First-principles data

[ωB97X-D3(BJ)] protolytic elimination of HF from NbCl2F3 + HCl to form NbCl3F2 in the gas phase: length of the first reactant's niobium–fluorine bond undergoing reaction = 1.86 Å, Mayer bond order in reactant 1 of the Nb–F bond involved in the reaction = 0.96, q(Nb) (Hirshfeld, reactant 1) = 0.96 e, bond distance d(H–Cl) (reactant 2, reacting bond) = 1.28 Å, H–Cl Mayer bond order in the second reactant (reacting bond) = 0.99